Simulation summary

titanium disilicide (TiSi2) [Cmcm], vacancy-mediated niobium diffusion, on Ti's site, paired with a vacancy of Ti, axes a < c < b by RPBE on r2SCAN geometries (remark: not checked against measurements; an upper bound; activation energies built on it missed their lab check) → migration barrier (along [100]) 5.11 eV, upper bound on the migration barrier (within the (010) plane) 5.37 eV, upper bound on the migration barrier (in all three dimensions) 6.75 eV, top of the highest hop in which the guest moves (above the lowest guest-vacancy pair) 4.18 eV
rhodium silicide (RhSi) [Pnma], vacancy-mediated iron diffusion, on Rh's site, paired with a vacancy of Rh, axes b < a < c by PBEsol on r2SCAN geometries (remark: not checked against measurements; an upper bound; activation energies built on it missed their lab check) → migration barrier (along [010]) 2.77 eV, upper bound on the migration barrier (within the (001) plane) 2.77 eV, upper bound on the migration barrier (in all three dimensions) 3.25 eV, top of the highest hop in which the guest moves (above the lowest guest-vacancy pair) 2.83 eV
zirconium diboride (ZrB2) [P6/mmm], vacancy-mediated titanium diffusion, on Zr's site, paired with a vacancy of Zr by r²SCAN (remark: not checked against measurements; activation energies built on it missed their lab check) → migration barrier (within the (001) plane) 5.81 eV, upper bound on the migration barrier (in all three dimensions) 8.24 eV, top of the highest hop in which the guest moves (above the lowest guest-vacancy pair) 5.31 eV
titanium carbide (TiC) [Fm-3m], vacancy-mediated iron diffusion, on C's site, paired with a vacancy of C by r²SCAN (remark: not checked against measurements; a lower path may be missing; activation energies built on it missed their lab check) → migration barrier (in all three dimensions) 2.24 eV, top of the highest hop in which the guest moves (above the lowest guest-vacancy pair) 2.24 eV
diffusion of the interstitial Cu along the Σ17 (410)[001] symmetric tilt grain boundary in rock-salt TiN by PBEsol (remark: not checked against measurements) → migration barrier (along [001]) 0.61 eV
PtAl2 [Fm-3m], Na migration by the vacancy mechanism, on Al's site, paired with a vacancy of Al by RPBE on r2SCAN geometries (remark: not checked against measurements; activation energies built on it missed their lab check) → migration barrier (in all three dimensions) 0.88 eV, top of the highest hop in which the guest moves (above the lowest guest-vacancy pair) 0.88 eV
ZrSi2 [Cmcm], La migration by the vacancy mechanism, on Si's site, paired with a vacancy of Si, axes c < a < b by RPBE on r2SCAN geometries (remark: not checked against measurements; activation energies built on it missed their lab check) → migration barrier (along [100]) 2.04 eV, upper bound on the migration barrier (within the (010) plane) 2.14 eV, upper bound on the migration barrier (in all three dimensions) 3.52 eV
RuSi [Pm-3m], Zn migration by the vacancy mechanism, on Si's site, paired with a vacancy of Si by RPBE on r2SCAN geometries (remark: not checked against measurements; activation energies built on it missed their lab check) → migration barrier (in all three dimensions) 1.76 eV, top of the highest hop in which the guest moves (above the lowest guest-vacancy pair) 1.76 eV
α-quartz GeO2 [P3121], V migration by the interstitial mechanism, path: the lowest for long-range travel along one line, charge +2 by r²SCAN (remark: not checked against measurements) → migration barrier 0.36 eV
zinc-blende GaAs [F-43m], Pt migration by the interstitial mechanism, path: the lowest for long-range travel, charge 0 by r²SCAN → migration barrier 0.57 eV
niobium disilicide (NbSi2) [P6_222], vacancy-mediated magnesium diffusion, on Si's site, paired with a vacancy of Si by RPBE on r2SCAN geometries (remark: not checked against measurements; activation energies built on it missed their lab check) → migration barrier (along [001]) 0.89 eV, upper bound on the migration barrier (in all three dimensions) 1.30 eV, top of the highest hop in which the guest moves (above the lowest guest-vacancy pair) 0.37 eV
AlN2Ti [I4_1/amd], Ta_i diffusion, an ordered alloy by PBEsol on r2SCAN geometries (remark: not checked against measurements; a lower path may be missing) → migration barrier (in all three dimensions) 3.68 eV, solution energy at the highest saddle (against bulk Ta) 12.03 eV